DFT results

We ran TM on Hf substituting for Zr (site 2 of 2) in D024 ZrPt3 [P63/mmc] (1 in 8) and found that its density of states within about 0.4 eV of the Fermi level is 0.206 states/eV per atom.